According to DFT (LDA), BaTiO$_{3}$ perovskite (2 Nd_Ba + 1 Ba vacancy per 8 f.u.) (lowest-energy config. found, stress = 0, SG P4mm, pseudocubic a ≤ b ≤ c) (remark: not checked against measurements; includes local shifts around the defects) has an average polar shift of Ti in the a direction of 0.000 angstrom, an avg. Ti polar shift ∥ b of 0.000 angstrom and an average polar displacement of Ti along c of 0.098 angstrom.
At the r2SCAN+rVV10 level, Y/W co-substituted rutile TiO$_{2}$ (2 Y and 1 W per 16 f.u., each replacing one Ti) (lowest-energy configuration in the search, zero-stress geometry, symmetry P1, a ≤ b along the parent rutile axes) (remark: not checked against measurements; the rutile cell can't hold a distortion that may lower it; undoped rutile TiO2 comes out much too soft; includes local shifts around the defects) shows an average polar shift of Ti in the a direction of 0.018 angstrom, an avg. Ti polar shift ∥ b of 0.008 angstrom and an average polar displacement of Ti along c of 0.076 angstrom.
At the DFT (LDA) level, Ruddlesden-Popper Sr5Ti4O13 with 1 Sn for Ti in 2 formula units (stress-free, space group C2, the ideal Ruddlesden-Popper cell's axes a ≤ b) (remark: not checked against measurements; functionals disagree on whether it's polar; its symmetry isn't settled; includes local shifts around the defects) shows an average polar shift of Ti in the a direction of 0.000 angstrom, an avg. Ti polar shift ∥ b of 0.000 angstrom, an average polar displacement of Ti along c of 0.000 angstrom and a formal-charge ionic polarization of 0.5 μC/cm2.
At the DFT (LDA) level, rutile TiO$_{2}$ with 2 Ti replaced by La and 2 interstitial lithium in a supercell of 8 formula units (lowest-energy configuration in the search, zero-stress geometry, symmetry P1, a ≤ b along the parent rutile axes) (remark: not checked against measurements; the rutile cell is partly reconstructed; another form of the cell is lower in this method; undoped rutile TiO2 comes out much too soft; includes local shifts around the defects) shows an average polar shift of Ti in the a direction of 0.026 angstrom, an avg. Ti polar shift ∥ b of 0.024 angstrom, an average polar displacement of Ti along c of 0.218 angstrom and a formal-charge ionic polarization of 24.1 μC/cm2.
At the DFT-PBEsol level, B-doped rutile TiO$_{2}$ (3 B on Ti sites and 1 on interstitial sites per 12 f.u.) (lowest-energy configuration in the search, zero-stress geometry, symmetry P1, a ≤ b along the parent rutile axes) (remark: not checked against measurements; the rutile cell is partly reconstructed; the rutile cell can't hold a distortion that may lower it; undoped rutile TiO2 comes out much too soft; includes local shifts around the defects) shows an average polar shift of Ti in the a direction of 0.017 angstrom, an avg. Ti polar shift ∥ b of 0.003 angstrom and an average polar displacement of Ti along c of 0.030 angstrom.
At the DFT (LDA) level, perovskite SrTiO3 with 2 Na for Sr and 1 O vacancy in 8 formula units (lowest arrangement found, stress-free, space group Pm, pseudocubic axes a ≤ b ≤ c) (remark: not checked against measurements; its symmetry isn't settled; omits the quantum motion that keeps real SrTiO3 non-polar; includes local shifts around the defects) shows an average polar shift of Ti in the a direction of 0.007 angstrom, an avg. Ti polar shift ∥ b of 0.043 angstrom and an average polar displacement of Ti along c of 0.000 angstrom.
According to r2SCAN+rVV10, a perovskite BaTiO$_{3}$/BaSnO$_{3}$ (111) superlattice (alternating layers 3 and 1 cation planes thick, no external stress, C2 structure, pseudocubic setting with a ≤ b ≤ c) (remark: not checked against measurements; functionals disagree on whether it's polar) has an average polar shift of Ti in the a direction of 0.000 angstrom, an avg. Ti polar shift ∥ b of 0.068 angstrom and an average polar displacement of Ti along c of 0.068 angstrom.
According to DFT-PBEsol, a (001)-oriented anatase TiO$_{2}$/ZrO$_{2}$ superlattice (5 and 1 cation planes alternating, σ = 0, space group C2, ideal anatase-cell axes, a ≤ b) (remark: not checked against measurements; functionals disagree on whether it's polar) has an average polar shift of Ti in the a direction of 0.011 angstrom, an avg. Ti polar shift ∥ b of 0.011 angstrom and an average polar displacement of Ti along c of 0.000 angstrom.
According to r2SCAN+rVV10, the perovskite modification of PbTiO$_{3}$ ((111) orientation, film under 0% biaxial strain, in Cm, with pseudocubic a ≤ b ≤ c) (remark: not checked against measurements) has an average polar shift of Ti in the a direction of 0.019 angstrom, an avg. Ti polar shift ∥ b of 0.019 angstrom and an average polar displacement of Ti along c of 0.270 angstrom.
According to DFT (LDA), In/Mo co-substituted rutile TiO$_{2}$ (2 In and 1 Mo per 16 f.u., each replacing one Ti) (lowest-energy configuration in the search, zero-stress geometry, symmetry P1, a ≤ b along the parent rutile axes) (remark: not checked against measurements; the rutile cell can't hold a distortion that may lower it; undoped rutile TiO2 comes out much too soft; includes local shifts around the defects) has an average polar shift of Ti in the a direction of 0.020 angstrom, an avg. Ti polar shift ∥ b of 0.028 angstrom, an average polar displacement of Ti along c of 0.031 angstrom and a formal-charge ionic polarization of 9.5 μC/cm2.
At the DFT-PBEsol level, Zr-substituted Ruddlesden-Popper Sr$_{5}$Ti$_{4}$O$_{13}$ (1 Zr on Ti sites per 2 f.u.) (zero stress, P1, axes of the ideal RP cell with a ≤ b) (remark: not checked against measurements; functionals disagree on whether it's polar; includes local shifts around the defects) shows an average polar shift of Ti in the a direction of 0.015 angstrom, an avg. Ti polar shift ∥ b of 0.015 angstrom and an average polar displacement of Ti along c of 0.004 angstrom.
According to DFT-PBEsol, (Ba, Zr) co-substituted perovskite SrTiO$_{3}$ (4 Ba on Sr sites and 4 Zr on Ti sites per 8 formula units) (stress-free P1 structure, one SQS configuration, axes of the pseudocubic cell with a ≤ b ≤ c) (remark: not checked against measurements; omits the quantum motion that keeps real SrTiO3 non-polar; includes local shifts around the defects) has an average polar shift of Ti in the a direction of 0.066 angstrom, an avg. Ti polar shift ∥ b of 0.072 angstrom and an average polar displacement of Ti along c of 0.124 angstrom.